Computed values

Q: What does r2SCAN+rVV10 give for trigonal sodium strontium gold antimonide (NaSrAu2Sb2) (P-3m1)?
A: The heat of formation is -0.66 eV per atom.

Q: What does r2SCAN+rVV10 give for tetragonal LiIn3P2S2 (P-4m2)?
A: The heat of formation is -0.73 eV per atom.